Simulation summary

Q: What does ωB97M-V/C-PCM//B3LYP-D4 give for Si-Cl bond scission by HF in the halogen-etched Si model cluster Si(SiH$_{3}$)$_{3}$-Cl in water (1 extra explicit H2O, etchant concentration 1 mol/L, stepwise via adduct) (remark: this method missed its lab check)?
A: The largest free energy barrier at 25 °C measured from the reactants or any preceding minimum is 61.8 kJ mol⁻¹ and the log10 of the Eyring rate constant per bond (s⁻¹) at 25 °C and 1 M etchant is 2.0.

Task: estimate the ωB97M-V/C-PCM//B3LYP-D4 result for the reaction of the F⁻ anion with SiF$_{3}$–OSi(OH)$_{3}$ (model compound for SiO$_{2}$) that cleaves the Si–O linkage in water (associative attack at 1 molar etchant, with 2 more water molecules included explicitly) (remark: this method missed its lab check).
Answer: largest free energy barrier at 25 °C measured from the reactants or any preceding minimum 48.7 kJ mol⁻¹ and log10 of the Eyring rate constant per bond (s⁻¹) at 25 °C and 1 M etchant 4.3

Task: estimate the r²SCAN-D4/SMD//B3LYP-D4 result for the aqueous cleavage of the Si-H bond of Si(CH3)3-H (a cluster model of hydrogen-rich SiC or SiCO) by F⁻ (3 further explicit waters, etchant at 1 mol/L, associative path) (remark: this method missed its lab check).
Answer: largest free energy barrier at 25 °C measured from the reactants or any preceding minimum 101.8 kJ mol⁻¹ and log10 of the Eyring rate constant per bond (s⁻¹) at 25 °C and 1 M etchant -5.0

Q: What does PBE0-D3(BJ)/SMD//B3LYP-D4 give for the cleavage of the Si–O bond by aqueous HF$_{2}$⁻ in the Si(OSiH$_{3}$)(OH)$_{2}$-OSiH$_{3}$ cluster model of SiO$_{2}$ (associative attack at 1 molar etchant, with 2 more water molecules included explicitly) (remark: this method missed its lab check)?
A: The largest free energy barrier at 25 °C measured from the reactants or any preceding minimum is 51.9 kJ mol⁻¹ and the log10 of the Eyring rate constant per bond (s⁻¹) at 25 °C and 1 M etchant is 3.7.

Q: What does LC-ωPBE-D3(BJ)/SMD//B3LYP-D4 give for the aqueous reaction Si(NH$_{2}$)F$_{2}$-N(SiH$_{3}$)$_{2}$ + HF + H$_{3}$PO$_{4}$ (Si–N cleavage, silicon nitride cluster model) (3 additional explicit water molecules, 1 M preassociated etchant, associative pathway) (remark: this method missed its lab check; another of the molecules may react from a side branch more easily; rough, as its top isn't a saddle; ωB97M-V's Si-N barriers are far below those from measured etch rates)?
A: The largest free energy barrier at 25 °C measured from the reactants or any preceding minimum is 29.0 kJ mol⁻¹ and the base-10 logarithm of the per-bond Eyring rate in s⁻¹ at 25 °C and a pre-associated etchant concentration of 1 mol L⁻¹ is 7.7.

Task: estimate the ωB97M-V/SMD//B3LYP-D4 result for the aqueous H$_{2}$O$_{2}$ etch step on an oxidized Hf nitride surface (cluster HfF$_{3}$-NHHf(OH)$_{3}$, Hf-N bond broken, O-O bond kept) (3 extra explicit H2O, [etchant] = 1 M, incoming ligand coordinates to the metal first) (remark: this method missed its lab check; the metal has fewer neighbors than in many solids, so may react far more easily than its film; the metal may hold too few waters; ωB97M-V's barriers on metals are below measured ones; forms with a further bridge, which can be much lower, were left out).
Answer: largest free energy barrier at 25 °C measured from the reactants or any preceding minimum 73.0 kJ mol⁻¹ and log10 of the Eyring rate constant per bond (s⁻¹) at 25 °C and 1 M etchant 0.0

Task: estimate the LC-ωPBE-D3(BJ)/SMD//B3LYP-D4 result for the aqueous cleavage of the Si-O bond of Si(OH)3-OH by water (helped by ethylenediamine) (associative attack at 1 molar etchant, with 3 more water molecules included explicitly) (remark: this method missed its lab check).
Answer: largest free energy barrier at 25 °C measured from the reactants or any preceding minimum 52.1 kJ mol⁻¹ and log10 of the Eyring rate constant per bond (s⁻¹) at 25 °C and 1 M etchant 3.7

Task: estimate the ωB97M-V/SMD//B3LYP-D4 result for the aqueous cleavage of the Si-O bond of Si(OH)F2-OSiH3 (a cluster model of SiO2) by water (4 further explicit waters, in pure water, associative path) (remark: this method missed its lab check).
Answer: largest free energy barrier at 25 °C measured from the reactants or any preceding minimum 43.7 kJ mol⁻¹ and log10 of the Eyring rate constant per bond (s⁻¹) in pure water at 25 °C 5.1

Task: estimate the ωB97M-V/SMD//B3LYP-D4 result for acid hydrolysis of the Si–O bond in the low-k organosilicate cluster model Si(CH$_{3}$)(OH)$_{2}$-OSiH$_{3}$ by aqueous H$_{3}$O⁺ (associative attack at 1 molar etchant, with 2 more water molecules included explicitly) (remark: this method missed its lab check; probably too high, as the hydronium must stay beside the bond).
Answer: largest free energy barrier at 25 °C measured from the reactants or any preceding minimum 86.8 kJ mol⁻¹, log10 of the Eyring rate constant per bond (s⁻¹) at 25 °C and 1 M etchant -2.4 and log_10 of the per-bond second-order Eyring rate constant (M⁻¹ s⁻¹) at 25 °C in the dilute limit -2.4

Task: estimate the ωB97M-V/SMD//B3LYP-D4 result for Ge-O bond rupture in GeH$_{3}$-OH induced by OH⁻ in aqueous solution (associative attack at 1 molar etchant, with 3 more water molecules included explicitly) (remark: this method missed its lab check).
Answer: largest free energy barrier at 25 °C measured from the reactants or any preceding minimum 39.1 kJ mol⁻¹, log10 of the Eyring rate constant per bond (s⁻¹) at 25 °C and 1 M etchant 5.9 and log_10 of the per-bond second-order Eyring rate constant (M⁻¹ s⁻¹) at 25 °C in the dilute limit 5.9

Task: estimate the r²SCAN-D4/SMD//B3LYP-D4 result for aqueous hydrolysis of the silicon–nitrogen bond by H2O in silicon nitride modeled as the Si(OH)$_{3}$-NHSi(NH$_{2}$)$_{3}$ cluster (in neat water with 3 additional explicit waters, associative route) (remark: this method missed its lab check; ωB97M-V's Si-N barriers are far below those from measured etch rates).
Answer: largest free energy barrier at 25 °C measured from the reactants or any preceding minimum 65.4 kJ mol⁻¹ and log10 of the Eyring rate constant per bond (s⁻¹) in pure water at 25 °C 1.3

Task: estimate the ωB97M-V/C-PCM//B3LYP-D4 result for the Hf–N hydrolysis step in wet etching of surface-oxidized hafnium nitride by pure water (HfF$_{3}$-NH$_{2}$ cluster) (3 extra explicit H2O, pure water, hydrolysis reaction) (remark: this method missed its lab check; the metal has fewer neighbors than in many solids, so may react far more easily than its film; the metal may hold too few waters; ωB97M-V's barriers on metals are below measured ones).
Answer: largest free energy barrier at 25 °C measured from the reactants or any preceding minimum 43.0 kJ mol⁻¹ and log10 of the Eyring rate constant per bond (s⁻¹) in pure water at 25 °C 5.3

Q: What does ωB97M-V/SMD//B3LYP-D4 give for the aqueous cleavage of the Ge-Ge bond of Ge(OH)2-Ge on an edge of a ten-atom cage cut from germanium and capped with H, as on a (100) face (a cluster model of germanium) by F⁻ (associative attack at 1 molar etchant, with 3 more water molecules included explicitly) (remark: this method missed its lab check; ωB97M-V's barriers for Ge and SiGe are far above those from measured etch rates)?
A: The largest free energy barrier at 25 °C measured from the reactants or any preceding minimum is 122.5 kJ mol⁻¹, the log10 of the Eyring rate constant per bond (s⁻¹) at 25 °C and 1 M etchant is -8.7 and the log_10 of the per-bond second-order Eyring rate constant (M⁻¹ s⁻¹) at 25 °C in the dilute limit is -8.7.

Task: estimate the ωB97M-V/C-PCM//B3LYP-D4 result for the aqueous cleavage of the Si-O bond of Si(OSiH3)(OH)2-OH (a cluster model of SiO2) by HF with HCl (3 further explicit waters, etchant at 1 mol/L, its parts already together, an alternative to the lowest path found, associative path) (remark: this method missed its lab check).
Answer: largest free energy barrier at 25 °C measured from the reactants or any preceding minimum 58.5 kJ mol⁻¹

Q: What does r²SCAN-D4/SMD//B3LYP-D4 give for aq. H$_{2}$O$_{2}$ oxidation of In(OH)$_{2}$(H$_{2}$O)-PH$_{2}$ (In-P bond, InP cluster model) (1 further explicit water, etchant at 1 mol/L, an alternative to the lowest path found, multistep oxidation) (remark: this method missed its lab check; the metal has fewer neighbors than in many solids, so may react far more easily than its film; the metal may hold too few waters; ωB97M-V's barriers on metals are below measured ones)?
A: The largest free energy barrier at 25 °C measured from the reactants or any preceding minimum is 87.8 kJ mol⁻¹.

Q: What does LC-ωPBE-D3(BJ)/SMD//B3LYP-D4 give for the cleavage of the Ti–O bond by aqueous HF$_{2}$⁻ in the TiF$_{3}$-OTi(OH)$_{3}$ cluster model of TiO$_{2}$ (+3 explicit H₂O, c(etchant) = 1 mol/L, metal first coordinates the entering group, alternative to the most favorable path found) (remark: this method missed its lab check; the metal has fewer neighbors than in many solids, so may react far more easily than its film; the metal may hold too few waters; ωB97M-V's barriers on metals are below measured ones; forms with a further bridge, which can be much lower, were left out)?
A: The largest free energy barrier at 25 °C measured from the reactants or any preceding minimum is 68.1 kJ mol⁻¹.

Q: What does LC-ωPBE-D3(BJ)/SMD//B3LYP-D4 give for the aqueous cleavage of the Mo-N bond of MoO2(OH)-NHMoO2OH (a cluster model of the oxidised surface of a nitride of Mo) by HF2⁻ (3 further explicit waters, etchant at 1 mol/L, a path on which the metal first binds the new group) (remark: this method missed its lab check; another path, with a much lower barrier, may be taken instead; the metal has fewer neighbors than in many solids, so may react far more easily than its film; the metal may hold too few waters; ωB97M-V's barriers on metals are below measured ones; forms with a further bridge, which can be much lower, were left out)?
A: The largest free energy barrier at 25 °C measured from the reactants or any preceding minimum is 24.9 kJ mol⁻¹ and the log10 of the Eyring rate constant per bond (s⁻¹) at 25 °C and 1 M etchant is 8.4.

Q: What does r²SCAN-D4/SMD//B3LYP-D4 give for the aqueous cleavage of the Si-H bond of SiH(NH2)2-H (a cluster model of hydrogen-rich nitride or polysilazane) by F⁻ (associative alternative to the lowest reaction path identified, at 1 M etchant with 3 more explicit waters) (remark: this method missed its lab check)?
A: The largest free energy barrier at 25 °C measured from the reactants or any preceding minimum is 76.0 kJ mol⁻¹.

Q: What does ωB97M-V/C-PCM//B3LYP-D4 give for F⁻(aq) cleavage of Si-O in Si(C$_{6}$H$_{5}$)(OH)$_{2}$-OSiH$_{3}$, a model cluster for a low-k film or a monolayer of silane (associative attack at 1 molar etchant, with 3 more water molecules included explicitly) (remark: this method missed its lab check)?
A: The largest free energy barrier at 25 °C measured from the reactants or any preceding minimum is 55.3 kJ mol⁻¹ and the log10 of the Eyring rate constant per bond (s⁻¹) at 25 °C and 1 M etchant is 3.1.

Q: What does ωB97M-V/C-PCM//B3LYP-D4 give for the H$_{3}$PO$_{4}$-promoted aqueous-phase hydrolysis of the Si-O linkage in the Si(GeH$_{3}$)$_{3}$-OH cluster representing SiGe (associative attack at 1 molar etchant, with 3 more water molecules included explicitly) (remark: this method missed its lab check)?
A: The largest free energy barrier at 25 °C measured from the reactants or any preceding minimum is 88.4 kJ mol⁻¹ and the log10 of the Eyring rate constant per bond (s⁻¹) at 25 °C and 1 M etchant is -2.7.

Task: estimate the ωB97M-V/SMD//B3LYP-D4 result for the cleavage of the Ge–O bond by aqueous HF$_{2}$⁻ in the GeF$_{3}$-OGe(OH)$_{3}$ cluster model of GeO$_{2}$ (associative alternative to the lowest reaction path identified, at 1 M etchant with 3 more explicit waters) (remark: this method missed its lab check; rough, as a constrained structure stands in for a saddle).
Answer: largest free energy barrier at 25 °C measured from the reactants or any preceding minimum 59.9 kJ mol⁻¹

Task: estimate the LC-ωPBE-D3(BJ)/SMD//B3LYP-D4 result for Si–O bond cleavage in Si(C$_{2}$H$_{5}$)(CH$_{3}$)$_{2}$-OSiH$_{3}$ (silylated oxide or low-k film cluster model) by OH⁻ in aqueous solution (associative attack at 1 molar etchant, with 3 more water molecules included explicitly) (remark: this method missed its lab check).
Answer: largest free energy barrier at 25 °C measured from the reactants or any preceding minimum 79.9 kJ mol⁻¹ and log10 of the Eyring rate constant per bond (s⁻¹) at 25 °C and 1 M etchant -1.2

Task: estimate the LC-ωPBE-D3(BJ)/SMD//B3LYP-D4 result for the aqueous cleavage of the Ga-O bond of Ga(OH)2(H2O)-OSn(OH)3 (a cluster model of an oxide of In, Ga, Zn or Sn, such as IGZO or ITO) by H2O2 (keeping its O-O bond) (3 further explicit waters, etchant at 1 mol/L, an alternative to the lowest path found, direct path with no adduct) (remark: this method missed its lab check; the metal has fewer neighbors than in many solids, so may react far more easily than its film; the metal may hold too few waters; ωB97M-V's barriers on metals are below measured ones; forms with a further bridge, which can be much lower, were left out).
Answer: largest free energy barrier at 25 °C measured from the reactants or any preceding minimum 47.4 kJ mol⁻¹

Task: estimate the r²SCAN-D4/SMD//B3LYP-D4 result for the aqueous scission of the germanium–oxygen bond in Ge(SiH$_{3}$)$_{3}$-OH (a molecular model for SiGe) by HF in the presence of H$_{3}$O⁺ (3 extra explicit H2O, preassociated etchant at 1 mol/L, alternative to the lowest path found, direct route, no adduct) (remark: this method missed its lab check; rough, as a constrained structure stands in for a saddle).
Answer: largest free energy barrier at 25 °C measured from the reactants or any preceding minimum 46.5 kJ mol⁻¹

Q: What does ωB97M-V/SMD//B3LYP-D4 give for Al–O bond cleavage in Al(OH)$_{2}$(H$_{2}$O)-OAl(OH)$_{2}$(H$_{2}$O) (a cluster model of Al$_{2}$O$_{3}$) by HCl in aqueous solution (pathway with the new ligand coordinating to the metal first, 3 additional explicit waters, preformed etchant complex at 1 mol/L) (remark: this method missed its lab check; the vibrations don't confirm a saddle; the metal has fewer neighbors than in many solids, so may react far more easily than its film; the metal may hold too few waters; ωB97M-V's barriers on metals are below measured ones; forms with a further bridge, which can be much lower, were left out)?
A: The largest free energy barrier at 25 °C measured from the reactants or any preceding minimum is 52.4 kJ mol⁻¹ and the base-10 logarithm of the per-bond Eyring rate in s⁻¹ at 25 °C and a pre-associated etchant concentration of 1 mol L⁻¹ is 3.6.

Q: What does ωB97M-V/C-PCM//B3LYP-D4 give for Si-Si bond breaking in Si(OH)F-Si by HF$_{2}$⁻/NH$_{4}$⁺ in water, edge site, ten-atom Si cage with H termination, (100)-face cluster model (3 additional explicit water molecules, 1 M preassociated etchant, associative pathway) (remark: this method missed its lab check)?
A: The largest free energy barrier at 25 °C measured from the reactants or any preceding minimum is 45.4 kJ mol⁻¹ and the base-10 logarithm of the per-bond Eyring rate in s⁻¹ at 25 °C and a pre-associated etchant concentration of 1 mol L⁻¹ is 4.8.

Task: estimate the ωB97M-V/C-PCM//B3LYP-D4 result for Si-C bond rupture in the SiF$_{3}$-CH$_{2}$NH$_{2}$ model cluster by acid hydrolysis with H$_{3}$O⁺(aq), representing a pristine or plasma-processed low-k film (associative alternative to the lowest reaction path identified, at 1 M etchant with 3 more explicit waters) (remark: this method missed its lab check).
Answer: largest free energy barrier at 25 °C measured from the reactants or any preceding minimum 133.2 kJ mol⁻¹

Task: estimate the LC-ωPBE-D3(BJ)/SMD//B3LYP-D4 result for the aqueous cleavage of the Si-N bond of Si(OSiH3)2(NH2)-NHSiH3 (a cluster model of silicon oxynitride) by H2PO4⁻ (3 further explicit waters, etchant at 1 mol/L, an alternative to the lowest path found, associative path) (remark: this method missed its lab check; ωB97M-V's Si-N barriers are far below those from measured etch rates).
Answer: largest free energy barrier at 25 °C measured from the reactants or any preceding minimum 41.4 kJ mol⁻¹

Q: What does LC-ωPBE-D3(BJ)/SMD//B3LYP-D4 give for F⁻-induced Si-O bond rupture with NH$_{4}$⁺ present in the Si(OSiH$_{3}$)$_{3}$-OH cluster model of SiO$_{2}$ in aqueous media (3 additional explicit water molecules, 1 M preassociated etchant, associative pathway) (remark: this method missed its lab check)?
A: The largest free energy barrier at 25 °C measured from the reactants or any preceding minimum is 68.4 kJ mol⁻¹ and the base-10 logarithm of the per-bond Eyring rate in s⁻¹ at 25 °C and a pre-associated etchant concentration of 1 mol L⁻¹ is 0.8.

Q: What does r²SCAN-D4/SMD//B3LYP-D4 give for the oxidation of the Si-Si bond in the silicon cluster model Si(SiH$_{3}$)F$_{2}$-SiH$_{3}$ by H$_{2}$O$_{2}$ in aqueous solution (6 additional explicit water molecules, 1 M etchant, stepwise oxidation) (remark: this method missed its lab check)?
A: The largest free energy barrier at 25 °C measured from the reactants or any preceding minimum is 24.8 kJ mol⁻¹ and the log10 of the Eyring rate constant per bond (s⁻¹) at 25 °C and 1 M etchant is 8.4.

Q: What does r²SCAN-D4/SMD//B3LYP-D4 give for the Si–N bond-breaking reaction of Si(NH$_{2}$)$_{2}$(OH)-NHSiH$_{3}$ (a cluster representing silicon nitride) with HF and acetic acid in water (3 additional explicit water molecules, 1 M preassociated etchant, associative pathway) (remark: this method missed its lab check; probably overstates the barrier, as another protonated group would leave first; ωB97M-V's Si-N barriers are far below those from measured etch rates)?
A: The largest free energy barrier at 25 °C measured from the reactants or any preceding minimum is 22.3 kJ mol⁻¹ and the base-10 logarithm of the per-bond Eyring rate in s⁻¹ at 25 °C and a pre-associated etchant concentration of 1 mol L⁻¹ is 8.9.

Q: What does r²SCAN-D4/SMD//B3LYP-D4 give for the aqueous-phase reaction of HF plus HCl with the low-k SiCOH model cluster Si(CH$_{3}$)$_{2}$(OH)–OSi(OH)$_{3}$ that breaks the Si–O bond (with 3 extra waters treated explicitly, 1 mol L⁻¹ preassembled etchant, via an associative path other than the lowest path identified) (remark: this method missed its lab check)?
A: The largest free energy barrier at 25 °C measured from the reactants or any preceding minimum is 67.4 kJ mol⁻¹.